DFT results

Crystal & Space group & System & Theory & Remark & Result \\
\hline
monoclinic HfTi$_2$NbN$_4$ & #10 & +1.5% [100]/[010] shear strain & PBE & - & mean distance to the closest neighbouring atom 2.159 Å; shortest Hf–neighbor distance in the first coordination shell 2.209 Å; longest Hf–neighbour distance in the first coordination sphere 2.222 Å \\
tetragonal Li$_2$Co$_3$Ni$_3$C$_2$ & #115 & in the Mg$_2$Co$_3$Ni$_3$C$_2$ lattice & PBEsol & - & mean distance to the closest neighbouring atom 2.024 Å; average nearest-neighbor distance at the 12-coordinate Li site 2.650 Å \\
hexagonal LuIn$_2$Bi$_2$As & #187 & in the ScIn$_2$Bi$_2$As lattice & PBE+D3(BJ) & - & mean distance to the closest neighbouring atom 2.754 Å; average nearest-neighbor distance at the 3-coordinate Lu site 2.707 Å \\
germanous oxide & - & sheet & r2SCAN & - & mean distance to the closest neighbouring atom 1.916 Å; thickness excluding van der Waals radii 2.342 Å; cell length b 5.111 Å; average nearest-neighbor distance at the 4-coordinate Ge site 2.112 Å \\
orthorhombic Al$_2$AsSb & #31 & - & PBEsol & doubtful & mean distance to the closest neighbouring atom 2.510 Å; cell length b 8.400 Å \\
W3MoTe8 & Pm & +3.38% shear strain between [001] and [100] & PBE+D3(BJ) & - & mean distance to the closest neighbouring atom 2.737 Å; shortest Te–neighbor distance in the first coordination shell 2.704 Å; longest Te–neighbour distance in the first coordination sphere 2.810 Å \\
indium(II) sulfide & - & sheet, in the InSe lattice & LDA & - & mean distance to the closest neighbouring atom 2.521 Å; thickness excluding van der Waals radii 2.985 Å; average nearest-neighbor distance at the 3-coordinate S site 2.530 Å \\
tetragonal silver monochloride & #141 & - & PBEsol & doubtful & mean distance to the closest neighbouring atom 2.347 Å; lattice constant c 9.561 Å; average nearest-neighbor distance at the 2-coordinate Ag site 2.347 Å \\